crystal & space group & system & method & remark & formation energy per atom [eV/atom] \\
\hline
trigonal MoSSe & P$\bar{3}$m1 & 25% unlike-species pairs, P$\bar{3}$m1 ordering & PET-OMAD-S+D3(BJ) (machine-learned potential) & - & -0.89 \\
tetragonal ordered PbSe$_{0.5}$S$_{0.5}$ & P$\bar{4}$m2 & - & r2SCAN & doubtful & -0.43 \\
tetragonal ordered InAs$_{0.5}$Sb$_{0.5}$ & P4mm & initial space group P4mm & r2SCAN & - & -0.05 \\
trigonal SnTi$_{4}$C$_{3}$Ge$_{2}$ & P3m1 & - & PBEsol & - & 0.11 \\